Computed values

Q: What does HSE06 (partly with r2SCAN force constants) + T-matrix and Boltzmann transport give for a Mn_Hf center in monoclinic hafnium dioxide [P21/c, monoclinic] (defects with charge -2 and 5 unpaired electrons, no phonon scattering by free carriers, mean over crystal directions) (remark: the same calculation in r2SCAN missed its lab check on dopants that give free carriers; the defect's scattering is probably a little low; leaves out scattering by the defect's spin or reorientation; the host's anharmonic force constants fit less well than usual)?
A: The defect density threshold for 10% suppression of κ_ph at T = 300 K is 8e+19 per cm³.